Computed values

Within detailed balance with unit sticking on optB88-vdW//rev-vdW-DF2, adsorbed CH3Cl on Cu(111) (remark: the same calculation in rev-vdW-DF2 missed its lab check on binding energies) is found to have a log10 of the desorption rate constant in s⁻¹ (200 °C) of 11.1, a log10 of the desorption rate constant in s⁻¹ (300 °C) of 11.6 and a log10 of the desorption rate constant in s⁻¹ (400 °C) of 11.9.

Within HISS, an O vacancy in amorphous Ga-Zn oxide (Ga:Zn = 1:2) (156-atom sample no. 5, Fermi level at the conduction band minimum, against ½O2) (remark: a learned potential made the glass; not checked against measurements) is found to have a lowest formation energy plus long-range migration barrier (charge +2) of 5.99 eV.

Within rev-vdW-DF2, adsorbed AlBr2I on Al/Sc-terminated Al3Sc(111) (remark: some starts fell apart, so it may be short-lived) is found to have a Al-I bond length within the adsorbate of 2.79 Å.

Sn(NMe2)4 adsorbed on bare NiAl(110) (not dissociated, surface concentration 1.08E14 cm-2) was studied in r²SCAN+rVV10 (remark: partly dissociated, with a bond stretched by over 18%), where its net Bader charge on the adsorbate equals -1.26 e and its work function change on adsorption equals -1.42 eV.

The reaction O-[C4H12NSi]* + HfI4 → O-HfI3* + [C4H12NSi]I at a full inhibitor layer of bis(dimethylamino)dimethylsilane (bound by SiMe2(NMe2)2 + H* → SiC4H12N* + C2H7N; 1.7 per nm²), less one molecule per cell, on a-HfO2 (6.7 OH/nm²) (surface cell area 1.19 nm², p = 10 Pa) was studied in transition-state theory on r²SCAN+rVV10 (remark: not checked against measurements; one patch of a glass that a learned potential made; with estimated vibrations), where its log10 of the net rate per site in s⁻¹, ignoring competing reactions (150 °C) equals -5.5, its log10 of the net rate per site in s⁻¹, ignoring competing reactions (250 °C) equals -4.8 and its log10 of the net rate per site in s⁻¹, ignoring competing reactions (350 °C) equals -4.4.

Sr-doped polar orthorhombic ZrO2 (Pca2₁) with Sr on 3.12% of cation sites and charge-compensating vacancies on 1.56% of O sites ((111) thin film, in-plane biaxial strain -2%, one Zr31SrO63 quasirandom supercell, homogeneous ferroelectric switching along the Pbcm path in which O²⁻ penetrates the cation planes) was studied in r²SCAN+rVV10, where its mean travel of the anions relative to the cations equals 0.654 Å and its effective charge of an anion over its travel equals -2.01 e.

Within r²SCAN with semicore states, an In atom (bonded to 5 O at 2.07 to 2.20 Å) in a-InGaZnO4 at a low density of 5.53 g/cm³ (no defects, quench #8) (remark: such values missed their lab check, which had only other elements; a learned potential made the glass) is found to have a quadrupole coupling C_Q of ¹¹⁵In of 59 MHz.

interstitial hydrogen in amorphous indium zinc oxide (In:Zn = 1:1) (N = 162 atoms, sample 4) was studied in DD-PBE0 + transition-state theory with r²SCAN prefactors (remark: a learned potential made the glass; the activation energy is too high, to judge by measurements; corrected for the glass's own relaxation), where its activation energy of the defect's diffusivity (charge +1, 100 to 400 °C) equals 1.41 eV and its log10 of the diffusivity's Arrhenius prefactor in cm²/s (charge +1, 100 to 400 °C) equals -1.8.

wurtzite GaN with Zn on 8.33% of the cation sites and Si on 8.33% of the cation sites ((0001) film at +2% biaxial strain, one quasi-random Ga40Zn4Si4N48 cell) was studied in PBEsol (remark: not checked against measurements), where its lattice constant a equals 3.231 Å and its lattice constant c equals 5.116 Å.

Within ωB97M-V//ωB97X-D3(BJ), gaseous Ni(CO)2(thf) (name: dicarbonyl(tetrahydrofuran)nickel) is found to have a Ni 3d share of the orbital emptied by vertical ionization of 78 %, a C 2p share of the orbital emptied by vertical ionization of 8 %, a C 2s share of the orbital emptied by vertical ionization of 5 %, a O 2p share of the orbital emptied by vertical ionization of 4 % and a root-mean-square radius of the orbital emptied by vertical ionization of 1.2 Å.

Within RPBE//rev-vdW-DF2, the dissociation of adsorbed CH2C(OH)CHCO into adsorbed CH2C(O)CHCO and H on Ni(111) (remark: not checked against measurements) is found to have a reaction energy (each species adsorbed separately) of -0.12 eV.

An ordered monolayer of the phosphonic acid C12H27O3P (R-PO(OH)2 → RPO3H* + ½ H2, R = dodecyl) on clean Au(111) was studied in rev-vdW-DF2 (remark: this kind of calculation missed its lab check; without the herringbone reconstruction), where its packing density with the lowest energy per molecule (out of 3.43, 3.92 and 4.58) equals 4.58 molecules/nm².